Calculated properties

ZrO2 in the polar orthorhombic Pca2_1 structure with Y replacing 3.12% and Ga replacing 3.12% of the cations, charge-balanced by vacancies on 1.56% of the O sites, fully relaxed, single Zr30YGaO63 SQS by r²SCAN (remark: not checked against measurements) -> ε∞ (mean) 4.96
pristine molybdenum (110) substrate, surface Mo atom (bonded to 10 Mo, and to C and S of the adsorbate; 0.1 Å above the adsorbate-free surface's top heavy atom) beside reacted COS (split into CO (on Mo) and S (on Mo)), at a coverage of 0.89/nm² by r2SCAN on r2SCAN+rVV10 geometries (remark: other products may be lower) -> ground-state QTAIM charge of Mo 0.29 e, net Bader charge of the core-ionized molybdenum atom, core-hole charge included -0.14 e